DFT results

| formula | theory | remark | result |
|---|---|---|---|
| Ir/Ir(111), single adatom at a B-type step with alternating Ir and Mn edge atoms | transition-state theory on r2SCAN+rVV10 with PBEsol's prefactor | this method missed its lab check on barriers; the adatom is metastable, as it's lower once it enters or rearranges the surface; the added element's arrangement is assumed; the prefactor is assumed, and may be tenfold off | rate constant k(25 °C) per path for descent of the step by the exchange mechanism 1.1e+07 s⁻¹; rate constant k(100 °C) per path for descent of the step by the exchange mechanism 1.3e+08 s⁻¹; rate constant k(250 °C) per path for descent of the step by the exchange mechanism 2.2e+09 s⁻¹; rate constant k(400 °C) per path for descent of the step by the exchange mechanism 1.1e+10 s⁻¹ |
| lone aluminum adatom at an A step on Al(111) whose edge has germanium in every second site | transition-state theory on PBEsol with r2SCAN+rVV10's prefactor | the same calculation in r2SCAN+rVV10 missed its lab check on barriers; the adatom is metastable, as it's lower once it enters or rearranges the surface; the added element's arrangement is assumed; the prefactor is assumed, and may be tenfold off | rate constant k(25 °C) per path for descent of the step by the exchange mechanism 1.6e+10 s⁻¹; rate constant k(100 °C) per path for descent of the step by the exchange mechanism 4.5e+10 s⁻¹ |
| lone rhodium adatom at an A step on Rh(111) whose edge has zinc in every second site | transition-state theory on RPBE with PBEsol's prefactor | the same calculation in r2SCAN+rVV10 missed its lab check on barriers; the added element's arrangement is assumed; the prefactor is assumed, and may be tenfold off | rate constant k(25 °C) per path for descent of the step by the exchange mechanism 3.8e+08 s⁻¹; rate constant k(100 °C) per path for descent of the step by the exchange mechanism 2.1e+09 s⁻¹; rate constant k(250 °C) per path for descent of the step by the exchange mechanism 1.5e+10 s⁻¹; rate constant k(400 °C) per path for descent of the step by the exchange mechanism 4.5e+10 s⁻¹ |
| lone copper adatom at an A step on Cu(111) whose edge has indium in every second site | transition-state theory on PBEsol with r2SCAN+rVV10's prefactor | the same calculation in r2SCAN+rVV10 missed its lab check on barriers; the adatom is metastable, as it's lower once it enters or rearranges the surface; the added element's arrangement is assumed; the prefactor is assumed, and may be tenfold off | rate constant k(25 °C) per path for descent of the step by the exchange mechanism 1.5e+09 s⁻¹; rate constant k(100 °C) per path for descent of the step by the exchange mechanism 6.3e+09 s⁻¹; rate constant k(250 °C) per path for descent of the step by the exchange mechanism 3.3e+10 s⁻¹; rate constant k(400 °C) per path for descent of the step by the exchange mechanism 8.2e+10 s⁻¹ |
| a single Mo adatom at a close-packed step, with In in every second site of its edge, of Mo(110) | transition-state theory on r2SCAN+rVV10 | this method missed its lab check on barriers; the adatom is metastable, as it's lower once it enters or rearranges the surface; the slab's magnetism may be an artefact; the added element's arrangement is assumed; the prefactor is assumed, and may be tenfold off | rate constant k(25 °C) per path for descent of the step by the exchange mechanism 15 s⁻¹; rate constant k(100 °C) per path for descent of the step by the exchange mechanism 2500 s⁻¹; rate constant k(250 °C) per path for descent of the step by the exchange mechanism 870000 s⁻¹; rate constant k(400 °C) per path for descent of the step by the exchange mechanism 2.2e+07 s⁻¹ |
| single ruthenium adatom at the Ta-substituted A step (square microfacet) of Ru(0001), Ta in every third edge site | transition-state theory on r2SCAN+rVV10 with PBEsol's prefactor | this method missed its lab check on barriers; the program warned about an electronic state; the slab's magnetism may be an artefact; the added element's arrangement is assumed; the prefactor is assumed, and may be tenfold off | rate constant k(25 °C) per path for descent of the step by the exchange mechanism 180000 s⁻¹; rate constant k(100 °C) per path for descent of the step by the exchange mechanism 5.2e+06 s⁻¹; rate constant k(250 °C) per path for descent of the step by the exchange mechanism 2.4e+08 s⁻¹; rate constant k(400 °C) per path for descent of the step by the exchange mechanism 2e+09 s⁻¹ |